Computed values

Compound; Symmetry; Functional; Remark; Computed band gap [eV]
Cs2SiSe3; C2/m; hybrid DFT (HSE06); -; 3.2
MgNiO3; C2/m; hybrid DFT (HSE06); -; 2.8
Y2Te2Se; R-3m; QSGW; -; 1.6
Pb2Bi2O4Se; I4/mmm; hybrid DFT (HSE06); -; 1.4
ScPaHf23Si7O64; P-42m; hybrid DFT (HSE06); -; 5.5
Cs4Ag2TaSbTe8; C2; hybrid DFT (HSE06); -; 1.3
Ho2Cu3ScO6; P63/mcm; hybrid DFT (HSE06); 4f levels left out; 3.8
PtSnGe2As4; I-42m; HSE06+D3; -; 0.0